{"compound": "Si-O bond breaking by OH⁻(aq) in SiO2 modeled as a Si(OSiH3)F2-OSiH3 cluster", "system": "associative pathway, 2 additional explicit waters, etchant concentration 1 mol/L", "method": "PBE0-D3(BJ)/SMD//B3LYP-D4", "remark": "this method missed its lab check; the change with temperature is unreliable", "log10 of the reaction rate per bond in 1/s from the Eyring equation at 80 °C with 1 M etchant": 4.5}
{"compound": "silicon adatom on iridium (110)", "method": "r2SCAN+rVV10", "remark": "this method missed its lab check on barriers; the program warned about an electronic state; the slab's magnetism may be an artefact", "adatom migration barrier for hopping in the most favorable direction [eV]": 0.313, "hopping barrier in the direction with the second-lowest diffusion barrier [eV]": 1.117, "E_a (exchange mechanism, adatom with surface atom) [eV]": 1.064}
{"compound": "a-HfO2 on a-In3GaZn2O8", "system": "O atom (bonded to 1 O at 1.45 Å and 2 Hf at 2.05 to 2.23 Å; bonded to the added O; 0.9 Å into the amorphous HfO2 from the interface) at interstitial O (charge 0; 1.0 Å into the amorphous HfO2 from the interface) in a stack", "method": "HSE06", "remark": "one small model of the interface", "IAO-derived net atomic charge q(O) in the ground state [e]": -0.45}
{"compound": "the aqueous conversion of [Sn(C3H4N2)2(H2O)2]²⁺ (distorted seesaw, singlet, ligand bound by 2 ring N, protonated at ring N ×2) to [Sn(C3H4N2)2(H2O)]²⁺ (trigonal pyramidal, singlet, ligand bound by 2 ring N, protonated at ring N ×2)", "system": "balanced by liquid water; ligand, in any protonation state: imidazole", "method": "r2SCAN-D4/SMD//B3LYP-D4 with no outer waters", "remark": "not checked against measurements", "standard Gibbs energy change (ΔG°, 25 °C) [kJ/mol]": 7.4}
{"compound": "amorphous Ga-Zn oxide (Ga:Zn = 1:1)", "system": "O atom (of a hydroxyl; neighbours Ga at 1.91 Å (which has 4 O), Zn at 2.03 Å (4 O), Zn at 2.12 Å (4 O); H at 1.027 Å; 1.03 Å from the defect) at interstitial H (charge -1; as a hydroxyl; nearest metals Zn at 2.5 Å, Ga at 2.5 Å, Zn at 2.5 Å, Ga at 2.6 Å and Ga at 3.0 Å)", "method": "HSE06 ΔSCF on r2SCAN geometries", "remark": "a learned potential made the glass; metals trap two of the electrons; includes a lasting rearrangement of the glass; without the cell's charged background, about 0.2 eV higher per unit of positive charge", "core-electron binding energy shift ΔCEBE of O 1s from the O mean in the defect-free film [eV]": 1.62}
{"compound": "Ga-Zn-O in the amorphous phase (Ga:Zn at. ratio 1:5)", "system": "Zn atom (bonded to 4 O at 1.87 to 2.13 Å), quenched, defect-free, sample ID 7", "method": "r2SCAN with semicore states", "remark": "such values missed their lab check; a learned potential made the glass", "nuclear quadrupole coupling constant C_Q of ⁶⁷Zn [MHz]": 26.0}
{"compound": "MeOH adsorbed on hydroxylated α-Al2O3(1-102), with 4.1 terminal OH and 4.1 bridging OH per nm²", "system": "adsorbed as the whole molecule, 0.82 per square nanometre", "method": "ωB97M-V//r2SCAN+rVV10", "remark": "not checked against measurements", "adsorbate binding energy E_b (more negative = stronger binding) [eV]": -1.82}
{"compound": "zinc blende Si0.5Ge0.5", "system": "vacancy–B defect pair (Vac_Si–B_Si), ordered compound, not a random alloy, M_tot(q = 0) = 1 μB, M_tot(q = -1) = 2 μB", "method": "HSE06", "remark": "the spin is unsure; such values missed their lab check", "full width at half maximum of the emission band at 0 K for electron capture at charge 0 [eV]": 0.10, "emission bandwidth at 0 K for hole capture by a center of charge -1 [eV]": 0.06}
{"compound": "glassy GeSe2", "system": "reaction Se-Se + CH3OH → Se-OCH3 + H-Se of one molecule with one Se-Se bond, at one 2.36 Å bond picked for a low transition state, with the attacked Se bonded to 1 Ge and 1 Se, and the leaving Se to 1 Se and 1 Ge at an angle of 101° to the bond", "method": "r2SCAN+rVV10", "remark": "this method missed its lab check on reaction energies; a learned potential made the glass", "Gibbs free energy of reaction at 25 °C with each gas at 1 bar [eV]": 1.47, "Gibbs free energy of reaction at 400 °C with each gas at 1 bar [eV]": 2.10, "Gibbs free energy of reaction at 900 °C with each gas at 1 bar [eV]": 2.88}
{"compound": "the aqueous cleavage of the Ge-O bond of Ge(OH)3-OSiH3 (a cluster model of SiGe's oxide) by acid hydrolysis with H3O⁺", "system": "6 further explicit waters, etchant at 1 mol/L, associative path", "method": "LC-ωPBE-D3(BJ)/SMD//B3LYP-D4", "remark": "this method missed its lab check; probably too high, as the hydronium must stay beside the bond", "Gibbs free energy of association of the separated reactants into the reactant complex at 25 °C [kJ/mol]": 25.7, "Gibbs energy of activation Δ‡G for TS1 measured from the isolated reactants (formation of the Ge-O bond, 25 °C) [kJ/mol]": 44.7, "relative Gibbs energy of intermediate 1 (adduct, 25 °C, separated reactants = 0) [kJ/mol]": 45.8, "free energy of intermediate 2 (an adduct) with respect to the isolated reactants at 25 °C [kJ/mol]": 46.5, "ΔG of TS3 vs. separated reactants (Ge-O bond breaking, 2 H transfers, 25 °C) [kJ/mol]": 51.6, "relative Gibbs energy of the post-reaction complex (25 °C, separated reactants as zero) [kJ/mol]": 28.6}
{"compound": "*N₂H₄ → *NH₂NH + *H on PF₃*-precovered Ru(0001), 2.9 PF₃* nm⁻²", "system": "in-plane cell area 1.02 nm²", "method": "r2SCAN+rVV10//rev-vdW-DF2", "remark": "not checked against measurements", "ΔE_r (each adsorbed species calculated separately) [eV]": -0.64}
{"compound": "free-standing (001) slab of monoclinic (P21/c) Hf0.5Zr0.5O2 with 6 cation layers", "system": "2×1 cell with Hf and Zr in alternating planes, unpassivated surfaces, 2 Ga replacing Hf and 1 O vacancy per 53-Å² cell, dopants in cation layer 2 counted from the side with the lower vacuum level before doping", "method": "LDA on r2SCAN+rVV10 geometries", "remark": "the same calculation in r2SCAN+rVV10 missed its lab check; includes a lasting rearrangement of the host; the doped film is only metastable with the dopants in the middle", "E_seg of Ga from mid-film, negative = favorable [eV per Ga]": -0.307}
{"compound": "c-BAs", "system": "Sb-on-B substitution (Sb_B), lowest formation energy configuration for each q", "method": "r2SCAN", "remark": "not checked against measurements", "lowest eigenvalue of the elastic dipole tensor in charge state 0 (positive for lattice expansion) [eV]": 19.5, "intermediate eigenvalue of the elastic dipole tensor in charge state 0 (positive for lattice expansion) [eV]": 19.5, "highest principal component of the elastic dipole tensor, P_max (charge state 0, positive for expansion of the host) [eV]": 27.9}
{"compound": "wurtzite AlN", "space_group": "P63mc, No. 186", "system": "N–Sc defect pair (N_i–Sc_Al), charge 0, spin 1/2, about Cs symmetry, nucleus: N with 4 Al at 1.87 to 1.90 Å, 2.74 Å from the atom with the most spin, mean of 2 alike", "method": "r2SCAN on HSE06 geometries", "remark": "in a test radical the isotropic part was over 25% off the all-electron value", "isotropic hyperfine parameter A_iso of ¹⁴N [MHz]": 10.1, "dipolar hyperfine coupling T of ¹⁴N (A∥ = A_iso + 2T) [MHz]": 2.22}
{"compound": "gaseous OsO2F", "system": "name: fluorodioxoosmium", "method": "binary-encounter-Bethe (BEB) theory on G0W0 levels//ωB97X-D3(BJ)", "remark": "not checked against measurements", "electron-impact total ionization cross section (TICS) at 12 eV [Å²]": 0.159, "electron-impact total ionization cross section (TICS) at 15 eV [Å²]": 0.672, "electron-impact total ionization cross section (TICS) at 20 eV [Å²]": 2.31, "electron-impact total ionization cross section (TICS) at 30 eV [Å²]": 5.01, "electron-impact total ionization cross section (TICS) at 50 eV [Å²]": 7.64, "electron-impact total ionization cross section (TICS) at 70 eV [Å²]": 8.56}
{"compound": "TiN(111), with a full layer of O in the places of the next N, and H on one O in three", "system": "C atom (in a molecule with no bond to the surface; bonded to 3 H and O) of intact adsorbed MeOH, coverage 1.08 per nm²", "method": "PBEsol ΔSCF on r2SCAN+rVV10 geometries", "remark": "not checked against measurements; an idealized termination; the hole is probably overscreened in this small cell; a charge-transfer final state, so the main line may lie higher", "core-level C 1s binding-energy shift (relative to C bonded to 3 H and O in gaseous MeOH, after adding the adsorbate-free surface's work function) [eV]": -1.64}
{"compound": "H diffusion along the Σ9 (221)[1-10] symmetric tilt grain boundary in fcc Cu", "method": "RPBE", "remark": "the same calculation in r2SCAN missed its lab check", "energy barrier for interstitial hydrogen migration parallel to [1-10] [eV]": 0.15, "energy barrier for interstitial hydrogen migration parallel to [11-4] [eV]": 0.36}
{"compound": "As dangling bond (backed by two Ga) with added NH2 near the interface of Al2O3 on As-terminated GaAs(001)", "system": "0.7 Å inside the GaAs from interface 1, where its top As-terminated (001) surface meets Al2O3", "method": "r2SCAN", "remark": "one site in one model; the passivant also bonds to other atoms; this method missed its lab check", "equilibrium N-H bond length, charge state 0 [Å]": 1.017, "harmonic N–H stretching wavenumber in charge state 0 [1/cm]": 3461, "anharmonically corrected N-H stretching frequency, q = 0 [1/cm]": 3299, "harmonic N–D stretching frequency, charge state 0 [1/cm]": 2529, "anharmonic N-D stretch wavenumber at charge state 0 [1/cm]": 2442}
{"compound": "orthorhombic (Pca2_1) ZrO2(001) ferroelectric capacitor with Mo(110) electrodes at zero bias", "system": "8 cation planes thick, bcc Mo strained to fit the film, abrupt single-domain model, polarization counted from cubic fluorite, with 1/2 O added for each outermost cation at its top interface, polarized toward the top interface, planes counted from the interface that the polarization points away from", "method": "r2SCAN+rVV10", "remark": "not checked against measurements", "out-of-plane polar displacement of cations relative to anions in cation layer 8 [Å]": 0.28}
{"compound": "amorphous In-Zn oxide (In:Zn = 1:2)", "system": "In atom (bonded to 5 O at 2.07 to 2.51 Å), defect-free, quenched sample 6", "method": "LAK on r2SCAN geometries", "remark": "such values missed their lab check, which had only other elements; a learned potential made the glass", "¹¹⁵In nuclear quadrupole coupling constant (C_Q) [MHz]": -145}
{"compound": "Mo4 cluster adsorbed on clean IrO2(110)", "system": "minimum-energy configuration found, non-reacted with the surface", "method": "r2SCAN+rVV10", "remark": "this method missed its lab check; may include a change of the surface itself; rests on an intact structure that is metastable against reacting with the surface; the thin slab distorts", "island binding energy per atom with respect to well-separated adatoms (> 0 if bound) [eV]": 0.32, "energy per metal atom referenced to the bulk phase of the metal [eV]": 0.59, "E_bind per atom, free-atom reference (positive = stable) [eV]": 5.40, "energy to split into supported clusters of 2 and 2 atoms [eV]": -0.20}
{"compound": "hydroxylated β-Ga2O3(010) with 5.8 terminal and 5.8 bridging OH/nm²", "system": "reaction OH* + NH3 → NH2* + H2O (surface group's replacement), surface cell area 1.37 nm²", "method": "transition-state theory on RPBE//r2SCAN+rVV10", "remark": "not checked against measurements; the barrier may be largely the molecule's release from another site", "base-10 logarithm of the per-site rate (s⁻¹, per free site) of barrier crossing from the gas at 1 Torr and 200 °C": -3.8, "base-10 logarithm of the per-site rate (s⁻¹, per free site) of barrier crossing from the gas at 1 Torr and 300 °C": -2.8, "base-10 logarithm of the per-site rate (s⁻¹, per free site) of barrier crossing from the gas at 1 Torr and 400 °C": -2.0, "log10 k (s⁻¹) for barrier crossing from the adsorbed state, 100 °C": 1.4, "log10 k (s⁻¹) for barrier crossing from the adsorbed state, 200 °C": 3.9, "log10 k (s⁻¹) for barrier crossing from the adsorbed state, 300 °C": 5.5}
{"compound": "the transition state of the gas-phase protolysis Ti(NH2)Br3 + NH3 → Ti(NH2)2Br2 + HBr", "system": "singlet path", "method": "ωB97X-D3(BJ)", "imaginary-mode wavenumber (magnitude) [1/cm]": 541, "sum of Hirshfeld atomic charges Σq over the fragment from reactant 1 [e]": -0.11}
{"compound": "c-In2O3", "system": "Te-on-O substitution (Te_O), M_tot = 1 μ_B at q = +3, M_tot = 0 μ_B at q = +2, metastable state at q = +2", "method": "HSE06", "remark": "it has rearranged away from the named sites; one charge is never the lowest (negative U); the host also self-traps holes; such barriers missed their lab check, and real ones can be far lower", "classical barrier to hole trapping by the defect in charge state +2, from configuration-coordinate curves [eV]": 0.12}
{"compound": "clean GaN(10-10) slab", "system": "O atom (in CHO2; bonded to C, and to Ga of the surface; one of 2 alike) of reacted HCOOH (split into CHO2 (on Ga) and H (on N)), surface coverage 1.01 nm⁻²", "method": "PBEsol ΔSCF on r2SCAN+rVV10 geometries", "remark": "its lab check passed, but had no case like this; other products may be lower", "O 1s core ionization energy (relative to the vacuum level of the surface with no adsorbate, calibrated using one experimental peak) [eV]": 537.76}
{"compound": "amorphous In-Zn oxide (In:Zn = 5:1)", "system": "O atom (neighbours Zn at 1.91 Å (which has 4 O), In at 2.11 Å (6 O), In at 2.15 Å (6 O)), defect-free, quenched sample 5, rearranged to a lower form, 1 eV broadening, energy scale calibrated to ZnO's measured peak", "method": "LAK with a full core hole on r2SCAN geometries", "remark": "such values missed their lab check; a learned potential made the glass", "O K-edge absorption threshold (taken at a cross-section of 0.25 Mb) [eV]": 531.65, "normalized first moment of the O K-edge XAS spectrum over 528–548 eV [eV]": 538.17, "O K-edge NEXAFS peak position (1st of 3) [eV]": 533.5, "energy of the 2nd of 3 maxima in the oxygen K-edge X-ray absorption spectrum [eV]": 537.5, "hν at O K-edge XAS peak 3 of 3 [eV]": 545.1}
{"compound": "an O vacancy with added 2 F near the interface of amorphous Al2O3 on bixbyite In2O3(001)", "system": "1.2 Å into the amorphous Al2O3 from interface 1", "method": "HSE06", "remark": "one site in one model; a lower structure may be missing; not checked against measurements", "binding energy (positive if bound) relative to 2 separate atoms of interstitial F 5.2 Å into the amorphous Al2O3 (Fermi level at the VBM of bixbyite In2O3) [eV]": 1.73}
{"compound": "polar orthorhombic HfO2", "space_group": "Pca21, No. 29", "system": "vacancy–La defect pair (Vac_O–La_Hf), charge 0, spin 1/2, on the O site with 3 Hf at a mean 2.10 Å, about C1 symmetry, nucleus: O with 4 Hf at 2.09 to 2.32 Å, 2.2 Å from the atom with the most spin", "method": "HSE06", "remark": "the electron may be partly the host's own", "¹⁷O isotropic hyperfine coupling constant [MHz]": -18.6, "uniaxial hyperfine constant b of the oxygen-17 nucleus (A∥ = a + 2b) [MHz]": -5.47, "¹⁷O quadrupole coupling constant [MHz]": -0.89, "asymmetry parameter η": 0.89, "net spin within the atom's Voronoi cell [electrons]": 0.086, "site-projected net spin of s character (PAW sphere) [electrons]": 0.002}
{"compound": "calcium fluoride (CaF2)", "space_group": "Fm-3m, No. 225", "system": "diffusion of interstitial Pt, path: the lowest for long-range travel, charge 0", "method": "HSE06", "remark": "a rival form or path lies close; not checked against measurements", "lowest principal value of the migration dipole tensor, P_saddle − ⟨P_ground⟩ with the ground state averaged over its orientations (positive when it dilates the lattice) [eV]": -5.9, "middle principal value of the elastic dipole difference between the transition state and the orientational average of the ground state, positive for expansion [eV]": 1.1, "largest principal value of the saddle-point elastic dipole tensor relative to the orientationally averaged ground-state dipole tensor (positive for lattice expansion) [eV]": 2.0}
{"compound": "rhombohedral Bi2Se3", "system": "interstitial P (P_i)", "method": "DD-RSH-CAM", "remark": "a lower state may be missing; spin-orbit coupling matters here, and is left out; a charge may not be stable; this method missed its lab check", "transition level (+/-) above E_v [eV]": 0.66, "transition level (+/-) below E_c [eV]": 0.09}
{"compound": "(101)-oriented TiO2/HfO2 superlattice in the rutile structure", "system": "periodic 3/1 stack of cation planes, vanishing stress tensor, sp. gr. P21/c", "method": "r2SCAN+rVV10", "remark": "not checked against measurements; the rutile cell can't hold a distortion that may lower it", "mean bond distance around Ti [Å]": 1.959, "shortest Ti bond length [Å]": 1.903, "effective coordination number (ECoN) of Ti": 5.9, "maximum displacement d_max of Ti from its ideal site [Å]": 0.11, "mean bond distance around Hf [Å]": 2.065, "shortest Hf bond length [Å]": 2.045}
{"compound": "reaction Hf(CH3O)(MeCp)2(CH3)* + H* → Hf(MeCp)2(CH3)* + CH3OH* on Si-terminated HfSi(210) (axes b < c < a)", "method": "harmonic transition-state theory on rev-vdW-DF2", "remark": "this method missed its lab check on barriers", "base-10 logarithm of the per-site forward rate constant in s⁻¹ at 200 °C and unit coverages": -4.6, "base-10 logarithm of the per-site forward rate constant in s⁻¹ at 300 °C and unit coverages": -1.5, "base-10 logarithm of the per-site forward rate constant in s⁻¹ at 400 °C and unit coverages": 0.7, "log10 of the reverse rate constant in s⁻¹ at 300 °C, per site at unit coverages": 1.2}